DFT results

PBE run on InTiAs₂ in No. 156 finished: formation energy per atom = -0.2 eV per atom
r2SCAN+rVV10 run on TiNbWN₃ in No. 6 (remark: doubtful: it includes the strain energy of another functional's geometry) finished: formation energy per atom = -1.3 eV per atom
PBE run on RuCu₂Co₂ in No. 139 (remark: doubtful: it includes the strain energy of another functional's geometry) finished: formation energy per atom = 0.2 eV per atom
WC run on TiNiSi₂ in No. 123 (remark: doubtful: it includes the strain energy of another functional's geometry) finished: formation energy per atom = -0.6 eV per atom
LDA run on SrSc₂NbO₆ in No. 155 finished: formation energy per atom = -3.2 eV per atom
SevenNet-l3i5 (machine-learned potential) run on ScTaO4 in Cmc21 finished: formation energy per atom = -3.1 eV per atom
PBEsol+D3(BJ) run on LaLuO₃ in No. 11 finished: formation energy per atom = -3.7 eV per atom
MACE-MPA-0 (machine-learned potential) run on ZrSiO₄ in No. 119 finished: formation energy per atom = -3.0 eV per atom [experiment: ZrSiO4 (zircon, I41/amd): formation enthalpy -2034.2 kJ/mol (298.15 K)]
SevenNet-0 (machine-learned potential) run on Cu₂NiSe₃ in No. 187 finished: formation energy per atom = -0.1 eV per atom
WC run on GeSb₂Te₄ in No. 160 (remark: doubtful: it includes the strain energy of another functional's geometry) finished: formation energy per atom = -0.1 eV per atom [experiment: GeSb2Te4 (layered tetradymite-like, R-3m): formation enthalpy -79.14 kJ/mol (298 K, silver-saturated, extrapolated from 455-505 K, EMF of galvanic cells)]
PBEsol run on HfMoN2 in P-6m2 finished: formation energy per atom = -1.1 eV per atom
r2SCAN+rVV10 run on WPtTe4 in P2/m finished: formation energy per atom = -0.1 eV per atom